Ca$_3$Al$_2$Sn$_4$ (C2/m); DFT-r2SCAN (remark: metallic, and in good metals electrons carry most of the heat); bulk over shear modulus: 2.05; longitudinal sound speed: 4.06 km/s; transverse sound speed: 2.20 km/s; mean sound speed: 2.46 km/s; Debye temperature: 244 K; minimum lattice thermal conductivity: 0.52 W/(m K)
Ba$_2$(H$_2$PO$_3$)$_2$(C$_2$O$_4$) (C2/c); r²SCAN+rVV10; bulk over shear modulus: 2.48; longitudinal sound speed: 4.76 km/s; transverse sound speed: 2.44 km/s; mean sound speed: 2.73 km/s; Debye temperature: 353 K; minimum lattice thermal conductivity: 1.0 W/(m K)
Ca$_2$AgSi$_3$ (Fddd); DFT-r2SCAN (remark: metallic, and in good metals electrons carry most of the heat); bulk over shear modulus: 1.39; longitudinal sound speed: 6.15 km/s; transverse sound speed: 3.73 km/s; mean sound speed: 4.12 km/s; Debye temperature: 441 K; minimum lattice thermal conductivity: 0.98 W/(m K)
ScSb$_2$ (Pnma); DFT-r2SCAN (remark: metallic, and in good metals electrons carry most of the heat); bulk over shear modulus: 1.88; longitudinal sound speed: 4.27 km/s; transverse sound speed: 2.38 km/s; mean sound speed: 2.65 km/s; Debye temperature: 271 K; minimum lattice thermal conductivity: 0.59 W/(m K)
La$_2$Co$_3$NiP$_4$ (P$\bar{4}$m2); DFT-r2SCAN (remark: metallic, and in good metals electrons carry most of the heat); bulk over shear modulus: 1.65; longitudinal sound speed: 6.10 km/s; transverse sound speed: 3.53 km/s; mean sound speed: 3.92 km/s; Debye temperature: 471 K; minimum lattice thermal conductivity: 1.2 W/(m K)
CaPt$_4$In (F$\bar{4}$3m); DFT-r2SCAN (remark: metallic, and in good metals electrons carry most of the heat); bulk over shear modulus: 3.05; longitudinal sound speed: 4.00 km/s; transverse sound speed: 1.91 km/s; mean sound speed: 2.15 km/s; Debye temperature: 243 K; minimum lattice thermal conductivity: 0.63 W/(m K)
DyRhBi (P-62m); DFT-r2SCAN (remark: metallic, and in good metals electrons carry most of the heat); bulk over shear modulus: 2.45; longitudinal sound speed: 3.73 km/s; transverse sound speed: 1.92 km/s; mean sound speed: 2.15 km/s; Debye temperature: 228 K; minimum lattice thermal conductivity: 0.54 W/(m K)
Zr3GeAs2 (Immm); DFT-r2SCAN (remark: metallic, and in good metals electrons carry most of the heat); bulk over shear modulus: 1.77; longitudinal sound speed: 5.66 km/s; transverse sound speed: 3.21 km/s; mean sound speed: 3.57 km/s; Debye temperature: 389 K; minimum lattice thermal conductivity: 0.90 W/(m K)